We ran transition-state theory on CCSD(T)//PBE0-D3(BJ) on the gas-phase reaction La(OiPr)3 + NH3 → La(NH2)(OiPr)2 + iPrOH (remark: not checked against measurements; the saddle lies below the separated products; the reactants first form a complex; the barrier from the reactants' complex may be much higher) and found that its log10 of the reaction frequency per molecule (s⁻¹) in 100 Pa of co-reactant at 200 °C is -0.9, its log10 of the reaction frequency per molecule (s⁻¹) in 100 Pa of co-reactant at 300 °C is 0.9 and its log10 of the reaction frequency per molecule (s⁻¹) in 100 Pa of co-reactant at 400 °C is 2.2. When the gas-phase reaction ScMe3 + NH3 → ScMe2(NH2) + CH4 is calculated with transition-state theory on PBE0-D3(BJ) (remark: not checked against measurements; the reactants first form a complex; the barrier from the reactants' complex may be much higher; at the collision or kT/h limit), the log10 of the reaction frequency per molecule (s⁻¹) in 100 Pa of co-reactant at 400 °C is 6.9. We ran transition-state theory on CCSD(T)//PBE0-D3(BJ) on the gas-phase reaction GaH3 + H2S → GaH2(SH) + H2 (remark: not checked against measurements; the barrier from the reactants' complex may be much higher) and found that its log10 of the reaction frequency per molecule (s⁻¹) in 100 Pa of co-reactant at 200 °C is -0.7, its log10 of the reaction frequency per molecule (s⁻¹) in 100 Pa of co-reactant at 300 °C is 0.0 and its log10 of the reaction frequency per molecule (s⁻¹) in 100 Pa of co-reactant at 400 °C is 0.6. When the gas-phase reaction Y(OMe)3 + H2O → Y(OH)(OMe)2 + MeOH is calculated with transition-state theory on ωB97M(2)//PBE0-D3(BJ) (remark: not checked against measurements; the saddle lies below the separated products; the reactants first form a complex; the barrier from the reactants' complex may be much higher; at the collision or kT/h limit), the log10 of the reaction frequency per molecule (s⁻¹) in 100 Pa of co-reactant at 400 °C is 6.9. We ran transition-state theory on CCSD(T)//ωB97M-V on the gas-phase reaction ZnCl2 + H2O → ZnCl(OH) + HCl (remark: not checked against measurements; the saddle lies below the separated products; the barrier from the reactants' complex may be much higher) and found that its log10 of the reaction frequency per molecule (s⁻¹) in 100 Pa of co-reactant at 200 °C is -1.7, its log10 of the reaction frequency per molecule (s⁻¹) in 100 Pa of co-reactant at 300 °C is -0.6 and its log10 of the reaction frequency per molecule (s⁻¹) in 100 Pa of co-reactant at 400 °C is 0.1. When the gas-phase reaction Rh(Me-amd)(C2H4)2 + H2 → RhH(C2H4)2 + HMe-amd (Me-amd: N,N'-dimethylacetamidinato) is calculated with transition-state theory on CCSD(T)//PBE0-D3(BJ) (remark: not checked against measurements; the saddle lies below the separated products; oxidative addition wasn't searched), the log10 of the reaction frequency per molecule (s⁻¹) in 100 Pa of co-reactant at 200 °C is -5.4, the log10 of the reaction frequency per molecule (s⁻¹) in 100 Pa of co-reactant at 300 °C is -3.9 and the log10 of the reaction frequency per molecule (s⁻¹) in 100 Pa of co-reactant at 400 °C is -2.9. We ran transition-state theory on ωB97M-V//PBE0-D3(BJ) on the gas-phase reaction Ni(MeCp)2 + HF → Ni(MeCp)F + MeCpH (remark: not checked against measurements; the barrier from the reactants' complex may be much higher) and found that its log10 of the reaction frequency per molecule (s⁻¹) in 100 Pa of co-reactant at 200 °C is -3.4, its log10 of the reaction frequency per molecule (s⁻¹) in 100 Pa of co-reactant at 300 °C is -2.3 and its log10 of the reaction frequency per molecule (s⁻¹) in 100 Pa of co-reactant at 400 °C is -1.5. We ran transition-state theory on r2SCAN-D4//ωB97M-V on the gas-phase reaction RhF3 + SiH4 → RhHF2 + SiH3F (remark: not checked against measurements; the reactants first form a complex; oxidative addition wasn't searched; at the collision or kT/h limit) and found that its log10 of the reaction frequency per molecule (s⁻¹) in 100 Pa of co-reactant at 400 °C is 6.8. When the gas-phase reaction SiHMe3 + H2O → SiMe3(OH) + H2 is calculated with transition-state theory on ωB97M-V//PBE0-D3(BJ) (remark: not checked against measurements; the barrier from the reactants' complex may be much higher), the log10 of the reaction frequency per molecule (s⁻¹) in 100 Pa of co-reactant at 200 °C is -14.3, the log10 of the reaction frequency per molecule (s⁻¹) in 100 Pa of co-reactant at 300 °C is -11.3 and the log10 of the reaction frequency per molecule (s⁻¹) in 100 Pa of co-reactant at 400 °C is -9.2. When the gas-phase reaction AlH3(NMe3) + HF → AlH2F(NMe3) + H2 is calculated with transition-state theory on PBE0-D3(BJ) (remark: not checked against measurements; the reactants first form a complex; the barrier from the reactants' complex may be much higher), the log10 of the reaction frequency per molecule (s⁻¹) in 100 Pa of co-reactant at 200 °C is 3.9, the log10 of the reaction frequency per molecule (s⁻¹) in 100 Pa of co-reactant at 300 °C is 3.7 and the log10 of the reaction frequency per molecule (s⁻¹) in 100 Pa of co-reactant at 400 °C is 3.6. When the gas-phase reaction BF3 + NH3 → BF2(NH2) + HF is calculated with transition-state theory on CCSD(T)//PBE0-D3(BJ) (remark: not checked against measurements; the barrier from the reactants' complex may be much higher), the log10 of the reaction frequency per molecule (s⁻¹) in 100 Pa of co-reactant at 200 °C is -5.2, the log10 of the reaction frequency per molecule (s⁻¹) in 100 Pa of co-reactant at 300 °C is -3.8 and the log10 of the reaction frequency per molecule (s⁻¹) in 100 Pa of co-reactant at 400 °C is -2.8. When the gas-phase reaction Ti(C5Me5)(OMe)3 + HF → Ti(C5Me5)F(OMe)2 + MeOH is calculated with transition-state theory on r2SCAN-D4//PBE0-D3(BJ) (remark: not checked against measurements; the reactants first form a complex; the barrier from the reactants' complex may be much higher), the log10 of the reaction frequency per molecule (s⁻¹) in 100 Pa of co-reactant at 200 °C is 5.6, the log10 of the reaction frequency per molecule (s⁻¹) in 100 Pa of co-reactant at 300 °C is 5.0 and the log10 of the reaction frequency per molecule (s⁻¹) in 100 Pa of co-reactant at 400 °C is 4.6. When the gas-phase reaction Zr(NEtMe)4 + HF → ZrF(NEtMe)3 + HNEtMe is calculated with transition-state theory on ωB97M(2)//PBE0-D3(BJ) (remark: not checked against measurements; the reactants first form a complex; the barrier from the reactants' complex may be much higher), the log10 of the reaction frequency per molecule (s⁻¹) in 100 Pa of co-reactant at 200 °C is 6.7, the log10 of the reaction frequency per molecule (s⁻¹) in 100 Pa of co-reactant at 300 °C is 5.9 and the log10 of the reaction frequency per molecule (s⁻¹) in 100 Pa of co-reactant at 400 °C is 5.3. When the gas-phase reaction AlMeCl2 + H2O → AlCl2(OH) + CH4 is calculated with transition-state theory on PBE0-D3(BJ) (remark: not checked against measurements; the reactants first form a complex; the barrier from the reactants' complex may be much higher), the log10 of the reaction frequency per molecule (s⁻¹) in 100 Pa of co-reactant at 200 °C is 4.3, the log10 of the reaction frequency per molecule (s⁻¹) in 100 Pa of co-reactant at 300 °C is 4.0 and the log10 of the reaction frequency per molecule (s⁻¹) in 100 Pa of co-reactant at 400 °C is 3.8. When the gas-phase reaction NbBr5 + NH3 → NbBr4(NH2) + HBr is calculated with transition-state theory on ωB97M(2)//PBE0-D3(BJ) (remark: not checked against measurements; the barrier from the reactants' complex may be much higher), the log10 of the reaction frequency per molecule (s⁻¹) in 100 Pa of co-reactant at 200 °C is -2.3, the log10 of the reaction frequency per molecule (s⁻¹) in 100 Pa of co-reactant at 300 °C is -1.5 and the log10 of the reaction frequency per molecule (s⁻¹) in 100 Pa of co-reactant at 400 °C is -0.9. We ran transition-state theory on ωB97M-V//PBE0-D3(BJ) on the gas-phase reaction SiMe3(NC4H8) + H2O → SiMe3(OH) + pyrrolidine (NC4H8: pyrrolidino) (remark: not checked against measurements; the barrier from the reactants' complex may be much higher) and found that its log10 of the reaction frequency per molecule (s⁻¹) in 100 Pa of co-reactant at 200 °C is -7.1, its log10 of the reaction frequency per molecule (s⁻¹) in 100 Pa of co-reactant at 300 °C is -5.6 and its log10 of the reaction frequency per molecule (s⁻¹) in 100 Pa of co-reactant at 400 °C is -4.4.